{"formula": "Zn₆CuNi₅", "sg": "Cmmm", "xc": "r2SCAN", "mean atomic volume [Å³ per atom]": 12}
{"formula": "Ga₈Ni₃Y₃", "sg": "Cm", "xc": "r2SCAN", "mean atomic volume [Å³ per atom]": 17}
{"formula": "PdRhLa₂", "sg": "C2/m", "xc": "r2SCAN", "mean atomic volume [Å³ per atom]": 25}
{"formula": "Al₂Ir₂FeHf₂Mg", "sg": "P4̄m2", "xc": "r2SCAN", "mean atomic volume [Å³ per atom]": 16}
{"formula": "AuAg₃Ba₂", "sg": "Fmmm", "xc": "r2SCAN", "mean atomic volume [Å³ per atom]": 29}
{"formula": "Rh₇Ca₄P₆", "sg": "Im3̄m", "xc": "r2SCAN", "mean atomic volume [Å³ per atom]": 16}
{"formula": "ScZr2Zn5", "sg": "I4/mmm", "xc": "r2SCAN", "mean atomic volume [Å³ per atom]": 17}
{"formula": "Ba₃Na₃As₂P", "sg": "P6̄2m", "xc": "r2SCAN+rVV10", "mean atomic volume [Å³ per atom]": 29}
{"formula": "Pd₇ScGe₂", "sg": "I4/mmm", "xc": "r2SCAN", "mean atomic volume [Å³ per atom]": 16}
{"formula": "SnRhAcO₆", "sg": "P3̄1c", "xc": "r2SCAN", "mean atomic volume [Å³ per atom]": 15}
{"formula": "ZnPt₃Fe₂", "sg": "P4/mmm", "xc": "r2SCAN", "mean atomic volume [Å³ per atom]": 14}
{"formula": "Ga₄PdRh₂Y", "sg": "R3̄m", "xc": "r2SCAN", "mean atomic volume [Å³ per atom]": 17}
{"formula": "Ag5Zn2Sn", "sg": "I4/mmm", "xc": "r2SCAN", "mean atomic volume [Å³ per atom]": 17}
{"formula": "LaCrPoO6", "sg": "P-31c", "xc": "r2SCAN", "mean atomic volume [Å³ per atom]": 14}
{"formula": "SrCo2Si", "sg": "R-3m", "xc": "r2SCAN", "mean atomic volume [Å³ per atom]": 19}
{"formula": "In₂Rh₃Mn", "sg": "P3̄m1", "xc": "r2SCAN", "mean atomic volume [Å³ per atom]": 16}
{"formula": "C₁₆H₃₂CoN₂O₁₆P₄", "sg": "P1̄", "xc": "r2SCAN+rVV10", "mean atomic volume [Å³ per atom]": 9}
{"formula": "YAm2O6", "sg": "Immm", "xc": "r2SCAN", "mean atomic volume [Å³ per atom]": 13}
{"formula": "CuAg₆F₁₂", "sg": "P1̄", "xc": "r2SCAN+U", "mean atomic volume [Å³ per atom]": 14}
{"formula": "CaMgAuIn", "sg": "C2/m", "xc": "r2SCAN", "mean atomic volume [Å³ per atom]": 24}
{"formula": "MnMg₂LiO₄", "sg": "I4̄m2", "xc": "r2SCAN+U", "mean atomic volume [Å³ per atom]": 9}
{"formula": "Zn₄Ag₃Co", "sg": "P4/mmm", "xc": "r2SCAN", "mean atomic volume [Å³ per atom]": 15}
{"formula": "K2MnSnTe4", "sg": "I-42m", "xc": "r2SCAN+rVV10", "mean atomic volume [Å³ per atom]": 33}
{"formula": "NaMg₃H₂P₃O₁₂", "sg": "C2/c", "xc": "r2SCAN", "mean atomic volume [Å³ per atom]": 10}